Simulation summary

crystal, system, functional, remark, result
Ag at the Σ27(115)[1-10] STGB in fcc Cu, 1 solute atom per 1.00 nm², GGA-PBEsol, only its sign in r2SCAN was checked against measurements, Rice-Wang change in the work of separation per solute atom (negative if embrittling) (solute at its most stable site on either fracture surface) -0.26 eV
Al at the bcc Mo Σ19 (116)[1-10] symmetric tilt boundary, 1 solute atom per 0.61 nm², r²SCAN, only its sign was checked against measurements, Rice-Wang change in the work of separation per solute atom (negative if embrittling) (solute left where the cleavage finds it) -0.51 eV; change in the work of separation per area (solute left where the cleavage finds it) -0.13 J/m²
fcc Rh Σ11 (113)[1-10] symmetric tilt grain boundary containing Mn solute, 1 solute atom per 0.84 nm², GGA-PBEsol, only its sign in r2SCAN was checked against measurements, Rice-Wang change in the work of separation per solute atom (negative if embrittling) (solute at its most stable site on either fracture surface) -0.04 eV
"C at the [1-100](11-24) STGB in hcp Ru (tilt axis [1-100], boundary plane (11-24))", 1 solute atom per 0.65 nm², RPBE, only its sign in r2SCAN was checked against measurements, Rice-Wang change in the work of separation per solute atom (negative if embrittling) (solute at its most stable site on either fracture surface) -0.42 eV